GFN1-xTB (tight binding) run on SnSiGe2 (Pm) finished: cell volume per atom = 25.4 Å³/atom
PBEsol run on Ga3Mg3K2 (R3m, rhombohedral), neutral magnesium monovacancy (next to 4 Ga and 4 K), 32-atom cell finished: average outward displacement of the defect's nearest neighbors = -0.135 Å, displacement d_max of the most displaced host atom = 0.648 Å
PBE run on TiMoC (P3m1), (11-20) surface, 7.5 Å film (remark: doubtful: it includes the strain energy of another functional's geometry) finished: γ_surf = 3.11 J/m²
CHGNet 0.3.0 (machine-learned potential) run on InScNBi (P3m1) (remark: doubtful: it relaxed to a cell whose proportions differ from the given one's by over 8%) finished: cell volume per atom = 22.7 Å³/atom
PBEsol run on ZrTiGeSi3 (C222, orthorhombic) finished: density of states N(E) averaged over approximately E_F ± 0.4 eV = 0.347 states/eV per atom
r²SCAN run on AlGa2N3 (Immm, orthorhombic) finished: lattice parameter along the a axis = 2.945 Å, b lattice parameter = 4.164 Å, c-axis length = 8.841 Å
LDA run on TiBrCl3 (P1, triclinic) (remark: doubtful) finished: hole effective mass m_h* harmonically averaged over directions = 1.384 m₀
PBE+D3(BJ) run on Ga3Te2Se (C2/m), Ge substituting for Ga (next to 1 Ga, 2 Se and 1 Te), 1 in 18 finished: lattice parameter along the a axis = 17.34 Å, b lattice parameter = 4.041 Å, c-axis length = 10.17 Å, mean dopant–neighbour distance over the 4 closest atoms = 2.618 Å, per-atom volume change ΔV/V_0 = 0.673 %
PBEsol run on SnSi3 (P3m1, trigonal), (11-20)-oriented surface, 6.0 Å film, hydrogen-capped finished: conduction band minimum below the vacuum level = 3.11 eV
MACE-MPA-0 (machine-learned potential) run on BaCsI3 (Pnma, orthorhombic), (010)-oriented surface, 5.2 Å film finished: γ_surf = 0.11 J/m²
MACE-MPA-0+D3(BJ) (machine-learned potential) run on Cd2Hg2Se2TeS (Cmm2, orthorhombic) finished: cell volume per atom = 29.7 Å³/atom
r²SCAN run on In4GaAlN6 (P3m1), O substituting for N (site 4 of 6), 1 in 18 (remark: doubtful: it includes the strain energy of another functional's geometry) finished: substitutional energy = -2.22 eV
PBEsol run on Re2RbCsN4F4 (C2, monoclinic) finished: average distance between Cs and its 10 nearest neighbours = 3.034 Å, average distance between Rb and its 10 nearest neighbours = 3.010 Å
PBE+D3(BJ) run on Bi2Te2S (R-3m, rhombohedral), two-dimensional crystal, 1 layer finished: ionization energy = 5.37 eV
PET-OMat-S+D3(BJ) (machine-learned potential) run on GaIn4AlSe6, two-dimensional crystal (remark: doubtful: the cell and its end members may not have kept one structure) finished: mixing enthalpy ΔH_mix with respect to AlGa5Se6 and AlIn5Se6 in the same 2D structure = -1.565 meV per atom
PBE run on In3ScO6 (R3, rhombohedral), neutral indium monovacancy (site 3 of 3), 30-atom cell finished: net spin magnetisation per cell = 2.999 μB, largest local spin magnetic moment μ_spin = 0.524 μB